DFT results

crystal, space group, case, method, remark, result
TaIrSi, Pnma, "Pb substituting for Ta, 1 in 8", HSEsol, -, electronic density of states near the Fermi level (within about 0.4 eV) 0.222 states/eV per atom
Hf2Ti6C5, Cm, "Ta on the Hf site (4-fold site), site fraction 1/4", PBEsol, -, electronic density of states near the Fermi level (within about 0.4 eV) 0.462 states/eV per atom
Ca2PdZn3Al4, P-4m2, "neutral Ca vacancy defect, cell size N_atoms = 30", HSE06, doubtful, electronic density of states near the Fermi level (within about 0.4 eV) 0.423 states/eV per atom
HfTiIr2Co2Zn2, P-4m2, "neutral Co vacancy defect, cell size N_atoms = 32", r2SCAN, -, electronic density of states near the Fermi level (within about 0.4 eV) 0.383 states/eV per atom
Pt3ZnPbSb, Amm2, -, PBEsol, -, electronic density of states near the Fermi level (within about 0.4 eV) 0.354 states/eV per atom; G_Hill 38.97 GPa; aggregate Young's modulus Y (VRH) 106.0 GPa; highest phonon frequency at q = 0 for the cell used in the calculation 202.6 cm⁻¹; mixing energy relative to Pt3ZnSb2 and Pt3ZnPb2 in the Cmcm structure 1.942 meV/atom; νH 0.360
W3P, C2, "S on the P site, site fraction 1/8", HSE06, -, electronic density of states near the Fermi level (within about 0.4 eV) 0.479 states/eV per atom
Cu9Zn2Ge, P4/mmm, "Al on the Zn site, site fraction 1/8", HISS, -, electronic density of states near the Fermi level (within about 0.4 eV) 0.197 states/eV per atom
Sc10Ge4N3, I4/mmm, "neutral Ge vacancy defect (12-fold site), cell size N_atoms = 34", r2SCAN+D3(BJ), -, electronic density of states near the Fermi level (within about 0.4 eV) 0.657 states/eV per atom
Ba2Mg3Si4, P-1, -, HSEsol, -, electronic density of states near the Fermi level (within about 0.4 eV) 0.211 states/eV per atom
β-Cr2N, -, "Ti on the Cr site, site fraction 1/18", vdW-DF-cx, -, electronic density of states near the Fermi level (within about 0.4 eV) 1.030 states/eV per atom
HfNb5C3N3, P3m1, -, AM05, -, electronic density of states near the Fermi level (within about 0.4 eV) 0.341 states/eV per atom
BaZn2Al4Ga, Immm, -, HSE06, -, electronic density of states near the Fermi level (within about 0.4 eV) 0.230 states/eV per atom
Au3In4, I-43d, "Ag on the Au site, site fraction 1/12", PBEsol, doubtful, electronic density of states near the Fermi level (within about 0.4 eV) 0.293 states/eV per atom
Ti5O9, P-1, "C substituting for O (site 8 of 9), 1 in 18", HSE06, doubtful: the cell isn't fully relaxed, electronic density of states near the Fermi level (within about 0.4 eV) 0.006 states/eV per atom; net spin magnetic moment per cell 2 μ_B; max. atomic spin moment ms 0.701 μ_B
La9In3N2, P-3m1, -, HSE06, -, electronic density of states near the Fermi level (within about 0.4 eV) 0.591 states/eV per atom
IrRhCuSi, F-43m, "Li on the Cu site, site fraction 1/8", PBEsol, -, electronic density of states near the Fermi level (within about 0.4 eV) 0.414 states/eV per atom
V3PdCu, I4mm, -, BEEF-vdW, -, electronic density of states near the Fermi level (within about 0.4 eV) 0.943 states/eV per atom
LaPbO, P4/nmm, -, PBEsol, doubtful, electronic density of states near the Fermi level (within about 0.4 eV) 0.275 states/eV per atom
In6N2AsPSb2, Cm, -, HSE06, -, electronic density of states near the Fermi level (within about 0.4 eV) 0.132 states/eV per atom; mixing energy relative to In3NAsSb and In3NPSb in the P3m1 structure 0.488 meV/atom
HfTa2Nb3N6, P-6m2, -, r2SCAN+D3(BJ), -, electronic density of states near the Fermi level (within about 0.4 eV) 0.210 states/eV per atom
Y4RuIr, C2/c, "neutral Y vacancy (12-fold site), 24-atom cell", HSE06, -, electronic density of states near the Fermi level (within about 0.4 eV) 0.569 states/eV per atom
cubic TiF3, -, "Cl on the F site, site fraction 1/24", HSE06, -, electronic density of states near the Fermi level (within about 0.4 eV) 0.000 states/eV per atom; net spin magnetic moment per cell 8 μ_B; max. atomic spin moment ms 0.791 μ_B
ZrPd6Bi, P4/mmm, -, r2SCAN-L, -, electronic density of states near the Fermi level (within about 0.4 eV) 0.437 states/eV per atom
Mg5RhCu4, P4/mmm, "Al substituting for Mg (site 2 of 3), 1 in 20", N12, -, electronic density of states near the Fermi level (within about 0.4 eV) 0.321 states/eV per atom